Simulation summary

amorphous InGaZnO4 of low density (5.24 g/cm³), Ga atom (bonded to 4 O at 1.83 to 1.91 Å) (the higher in coupling of 2 such), defect-free, quenched sample 7; r²SCAN (remark: such values missed their lab check; a learned potential made the glass); quadrupole coupling C_Q of ⁷¹Ga: 10.4 MHz; field-gradient asymmetry η: 0.80
amorphous SiO2 with 4.1×10¹⁴ OH/cm², reaction O-[C4H12NSi]* + Hf(OiPr)4 → O-Hf(OiPr)3* + [C4H12NSi]OiPr (Hf(OiPr)4 = tetraisopropoxohafnium) at a full inhibitor layer of bis(dimethylamino)dimethylsilane (bound by SiMe2(NMe2)2 + H* → SiC4H12N* + C2H7N; 2.1 per nm²), less one molecule per cell,, in-plane cell area 1.45 nm², pressure of the gas 10 Pa; transition-state theory on ωB97M-V//r²SCAN+rVV10 (remark: not checked against measurements; an unconfirmed saddle; crowded by its periodic images; one patch of a glass that a learned potential made; the reference layer relaxed to a lower form; the slab has a lower form; with estimated vibrations); log10 of the net rate per site in s⁻¹, ignoring competing reactions (150 °C): -7.1; log10 of the net rate per site in s⁻¹, ignoring competing reactions (250 °C): -6.6; log10 of the net rate per site in s⁻¹, ignoring competing reactions (350 °C): -6.2